First-principles data

reaction Ni(Me-amd)2(g) + 3 SiH2Cl2(g) → NiSi(s) + 2 CH3NC(CH3)NCH2(g) + 2 SiHCl3(g) + 3 H2(g), Me-amd: N,N'-dimethylacetamidinate by CCSD(T) with measured sublimation enthalpies and rev-vdW-DF2's formation energy of the solid → change in enthalpy on reaction, ΔH, at 298 K 0.47 eV
diamond cubic Si in Fd-3m, No. 227, F–Zn complex (F_i–Zn_Si), charge +1, spin 1, about Cs symmetry, nucleus: Zn with 1 F at 2.09 Å and 3 Si at 2.42 to 2.44 Å, part of the defect, 2.44 Å from the atom with the most spin by DD-PBE0 on HSE06 geometries (remark: the ground state is unsure; not fully relaxed; sensitive to the k-mesh; the isotropic part lacks core polarization) → isotropic hyperfine coupling constant of ⁶⁷Zn -24.4 MHz, Zn-67 anisotropic HFCC A_dip (A∥ = A_iso + 2A_dip) -5.29 MHz
amorphous HfO2 on amorphous InGa3Zn2O8, added C atom (bonded to 1 H at 1.10 Å, 2 O at 1.39 to 1.42 Å and 1 Ga at 2.04 Å; 0.9 Å into the amorphous InGa3Zn2O8 from the interface) at C on O's site with added H (charge +3; 0.7 Å into the amorphous InGa3Zn2O8 from the interface) in a stack by HSE06 ΔSCF (remark: atoms' shifts narrowly missed their lab check; one small model of the interface; includes a wider rearrangement of the stack; atoms move off their sites; a lower structure may be missing) → energy of the C 1s core level below the valence band maximum (VBM) of amorphous InGa3Zn2O8, calibrated to a single measured line 284.37 eV
AlMe3 adsorbed on hydroxylated wurtzite ZnO(0001), with 5.6 bridging OH per nm², coverage 0.92 per nm², reacted: split into AlC2H6 (on O) and CH3 (on Zn), 1 Al-C bond opened by r²SCAN+rVV10 (remark: not checked against measurements; the slab has an unscreened polarization field; counts from the monomer, though the vapour can be largely dimers; other products may be lower) → reaction energy for chemisorption from the gas, with reaction at the surface (negative = exothermic) -3.37 eV
gas-phase dissociative electron attachment e⁻ + RuEt(CO)2 → Ru(CO)2⁻ + C2H5 by PBE0-D3(BJ)//ωB97X-D3(BJ) (remark: not checked against measurements) → thermodynamic threshold (T = 0 K) 1.18 eV
argutite (GeO2), Si interstitial (Si_i) by hybrid DFT (HSE06) → shortest Si–O separation, defect charge +4 1.60 Å, shortest Si–O separation, defect charge +2 1.65 Å
a-InGaZnO4 at a low density of 4.75 g/cm³, In atom (bonded to 5 O; 3.81 Å from the defect) at an O vacancy (charge +2; the missing O was bonded to 3 In and 1 Ga; nearest metals In at 2.4 Å, In at 2.6 Å, Ga at 2.7 Å, In at 3.0 Å and Zn at 3.6 Å) by LAK on r²SCAN geometries (remark: such values missed their lab check, which had only other elements; a learned potential made the glass; the structure isn't a minimum in HSE06; includes a lasting rearrangement of the glass) → C_Q(¹¹⁵In) 363 MHz
scission of surface-bound CHCCHCC into surface-bound CHCC and CHC on the Al/Co termination of CoAl(110) by rev-vdW-DF2 → length of the breaking C-C bond at the TS 2.17 Å, magnitude of the imaginary vibrational wavenumber at the saddle point, slab kept rigid 211 cm⁻¹, net Bader charge on the adsorbate in the activated complex -2.51 e, ZPE correction to Ea,fwd -0.07 eV
amorphous indium gallium zinc oxide with an atomic ratio of In:Ga:Zn = 2:2:1, Ga atom (bonded to 4 O; to 5 O without the defect; 3.77 Å from the defect) at interstitial H (charge +1; as a hydroxyl; nearest metals In at 2.4 Å, In at 2.6 Å, Ga at 2.7 Å, In at 3.1 Å and In at 3.3 Å) by HSE06 on r²SCAN geometries (remark: such values missed their lab check; a learned potential made the glass; includes a lasting rearrangement of the glass) → gallium-71 quadrupolar coupling C_Q -18.2 MHz
AlNi in Pm-3m, No. 221, tensile axis [111], superimposed isotropic tension held at 2 GPa, remaining stresses relaxed, with the hydrostatically expanded crystal as the stress and strain reference by DFT-PBEsol → σ_true at 1% tensile strain 2.75 GPa, σ_true at 2.5% tensile strain 6.41 GPa, σ_true at 5% tensile strain 11.5 GPa, σ_true at 7.5% tensile strain 15.3 GPa, σ_true at 10% tensile strain 18.1 GPa
amorphous SiO2 with 4.1 OH per nm², reaction O-H* + Ru(EtCp)2 → O-Ru(EtCp)* + EtCpH (Ru(EtCp)2 = bis(ethylcyclopentadienyl)ruthenium) at a full inhibitor layer of butyl(dimethylamino)dimethylsilane (bound by SiMe2(nBu)(NMe2) + H* → SiC6H15* + C2H7N; 2.1 per nm²), 1.45 nm² cell, gas at 10 Pa by transition-state theory on r²SCAN+rVV10 (remark: not checked against measurements; an unconfirmed saddle; one patch of a glass that a learned potential made; the separated products may be too high; the slab has a lower form; with estimated vibrations) → log10 of the site-normalised net rate (s⁻¹) at 150 °C, parallel reactions not considered -26.4, log10 of the site-normalised net rate (s⁻¹) at 250 °C, parallel reactions not considered -21.9, log10 of the site-normalised net rate (s⁻¹) at 350 °C, parallel reactions not considered -18.9
perovskite SrTiO3 with 2 In for Ti and 1 O vacancy in 4 formula units, lowest arrangement found, stress-free, space group Cm, pseudocubic axes a ≤ b ≤ c by DFT-PBEsol (remark: the same calculation in PBEsol on the r2SCAN+rVV10 structure missed its lab check) → optical dielectric constant along the a axis 4.60, relative permittivity at optical frequencies for E ∥ b 4.41, optical-frequency dielectric constant for E ∥ c 4.61